{"formula": "bare (100) face of TiN", "case": "tricarbonyl(trimethylenemethane)ruthenium adsorbed on a full inhibitor layer of aniline (bound by aniline → C6H6N* + ½ H2; 4.5 per nm²), 1.78 nm² periodic slab, gas held at 10 Pa", "xc": "transition-state theory on optB88-vdW//r2SCAN+rVV10", "remark": "not checked against measurements; its electronic state is in doubt; with estimated vibrations", "log10(θ) at adsorption-desorption equilibrium for the intact molecule, 250 °C, reactions ignored": -9.4}
{"formula": "amorphous SiO2 with 4.1 OH per nm²", "case": "methoxo(methyl)bis(methylcyclopentadienyl)hafnium adsorbed on a full inhibitor layer of trimethoxy(propyl)silane (bound by Si(nPr)(OMe)3 + H* → SiC5H13O2* + CH4O; 2.8 per nm²), 1.45 nm² cell, gas at 10 Pa", "xc": "transition-state theory on optB88-vdW//r2SCAN+rVV10", "remark": "not checked against measurements; one patch of a glass that a learned potential made; the slab has a lower form; with estimated vibrations", "log10(θ) at adsorption-desorption equilibrium for the intact molecule, 250 °C, reactions ignored": -6.2}
{"formula": "clean W(110) surface", "case": "HfCl4 adsorbed on a full inhibitor layer of diethyl sulfide (bound by Et2S → C2H5S* + C2H5*; 2.7 per nm²), less one molecule per cell,, 1.48 nm² periodic slab, gas held at 10 Pa", "xc": "transition-state theory on r2SCAN+rVV10", "remark": "not checked against measurements; with estimated vibrations", "log10(θ) at adsorption-desorption equilibrium for the intact molecule, 250 °C, reactions ignored": 0.0}
{"formula": "non-crystalline Si3N4 with 4.3 surface NH2 and 4.3 surface NH per square nanometer", "case": "MoO2Cl2 adsorbed on a full inhibitor layer of benzenethiol (bound by PhSH + NH2* → C6H5S* + NH3; 3.4 per nm²), less one molecule per cell,, 1.16 nm² periodic slab, gas held at 10 Pa", "xc": "transition-state theory on optB88-vdW//r2SCAN+rVV10", "remark": "not checked against measurements; one patch of a glass that a learned potential made; the slab has a lower form; with estimated vibrations", "log10(θ) at adsorption-desorption equilibrium for the intact molecule, 400 °C, reactions ignored": -4.8}
{"formula": "bare Ru(0001)", "case": "(ethylcyclopentadienyl)(pyrrolyl)ruthenium adsorbed on a full inhibitor layer of acetic acid (bound by AcOH → C2H3O2* + ½ H2; 7.6 per nm²), less one molecule per cell,, 1.57 nm² cell, gas at 10 Pa", "xc": "transition-state theory on rev-vdW-DF2//r2SCAN+rVV10", "remark": "not checked against measurements; with estimated vibrations", "log10(θ) at adsorption-desorption equilibrium for the intact molecule, 250 °C, reactions ignored": -9.9}
{"formula": "a-HfO2 with a surface OH coverage of 6.7 per nm²", "case": "methanesulfonic acid adsorbed, 1.19 nm² periodic slab, gas held at 10 Pa", "xc": "transition-state theory on HSE06-D3(BJ)//r2SCAN+rVV10", "remark": "not checked against measurements; one patch of a glass that a learned potential made", "log10(θ) at adsorption-desorption equilibrium for the intact molecule, 250 °C, reactions ignored": -1.4}
{"formula": "clean Mo(110) surface", "case": "bis(ethylcyclopentadienyl)ruthenium adsorbed on a full inhibitor layer of trimethoxy(propyl)silane (bound by Si(nPr)(OMe)3 → SiC5H13O2* + CH2O* + ½ H2; 2.0 per nm²), less one molecule per cell,, 1.54 nm² periodic slab, gas held at 10 Pa", "xc": "transition-state theory on r2SCAN+rVV10", "remark": "not checked against measurements; with estimated vibrations", "log10(θ) at adsorption-desorption equilibrium for the intact molecule, 250 °C, reactions ignored": 0.0}
{"formula": "clean Cu(111) surface", "case": "tetrakis(dimethylamido)hafnium adsorbed on a full inhibitor layer of acetic acid (bound by AcOH → C2H3O2* + ½ H2; 6.7 per nm²), less one molecule per cell,, 1.48 nm² periodic slab, gas held at 10 Pa", "xc": "transition-state theory on r2SCAN+rVV10", "remark": "not checked against measurements; with estimated vibrations", "log10(θ) at adsorption-desorption equilibrium for the intact molecule, 250 °C, reactions ignored": -7.5}
{"formula": "a-Al2O3 with a surface OH coverage of 7.2 per nm²", "case": "trimethylaluminium adsorbed on a full inhibitor layer of aniline (bound by aniline + OH* → C6H6N* + H2O; 4.5 per nm²), less one molecule per cell,, 1.11 nm² periodic slab, gas held at 10 Pa", "xc": "transition-state theory on r2SCAN+rVV10", "remark": "not checked against measurements; one patch of a glass that a learned potential made; the slab has a lower form; with estimated vibrations", "log10(θ) at adsorption-desorption equilibrium for the intact molecule, 250 °C, reactions ignored": -2.8}
{"formula": "monoclinic ZrO2(-111), hydroxylated (4.5 bridging OH per nm²)", "case": "tricarbonyl(trimethylenemethane)ruthenium adsorbed on a full inhibitor layer of butanal (bound by butanal + H* → C4H9O*; 3.0 per nm²), 1.33 nm² periodic slab, gas held at 10 Pa", "xc": "transition-state theory on ωB97M-V//r2SCAN+rVV10", "remark": "not checked against measurements; with estimated vibrations", "log10(θ) at adsorption-desorption equilibrium for the intact molecule, 250 °C, reactions ignored": -8.0}
{"formula": "bare (110) face of NiAl", "case": "aniline adsorbed, 0.92 nm² periodic slab, gas held at 10 Pa", "xc": "transition-state theory on rev-vdW-DF2//r2SCAN+rVV10", "remark": "not checked against measurements", "log10(θ) at adsorption-desorption equilibrium for the intact molecule, 250 °C, reactions ignored": -4.8}
{"formula": "clean C54-TiSi2(001) surface", "case": "tricarbonyl(trimethylenemethane)ruthenium adsorbed on a full inhibitor layer of aniline (bound by aniline → C6H6N* + H*; 4.5 per nm²), less one molecule per cell,, 1.57 nm² periodic slab, gas held at 10 Pa", "xc": "transition-state theory on optB88-vdW//r2SCAN+rVV10", "remark": "not checked against measurements; the slab has a lower form; with estimated vibrations", "log10(θ) at adsorption-desorption equilibrium for the intact molecule, 250 °C, reactions ignored": -6.5}
{"formula": "clean Pt(111) surface", "case": "HfCl4 adsorbed on a full inhibitor layer of trimethoxy(propyl)silane (bound by Si(nPr)(OMe)3 → SiC6H15O3* + ½ H2; 1.8 per nm²), 1.67 nm² periodic slab, gas held at 10 Pa", "xc": "transition-state theory on r2SCAN+rVV10", "remark": "not checked against measurements; with estimated vibrations", "log10(θ) at adsorption-desorption equilibrium for the intact molecule, 250 °C, reactions ignored": -0.2}